{"formula": "HfTi2C", "sg": "Cmmm", "case": "(100) surface, 9.2 Å film", "xc": "HSE06", "remark": "doubtful: it includes the strain energy of another functional's geometry", "E_surf [J/m2]": 1.9}
{"formula": "Zr4Mn", "sg": "I4/m", "case": "(100) surface, 11.7 Å film", "xc": "PBEsol", "E_surf [J/m2]": 2.0}
{"formula": "Cd3HgS2Te2 (11-20)", "sg": "P3m1", "case": "10.9 Å film", "xc": "PET-MAD-S 1.6+D3(BJ) (machine-learned potential)", "E_surf [J/m2]": 0.3}
{"formula": "ScGa", "sg": "Cmcm", "case": "(100) surface, 15.8 Å film", "xc": "r2SCAN+SOC", "E_surf [J/m2]": 1.7}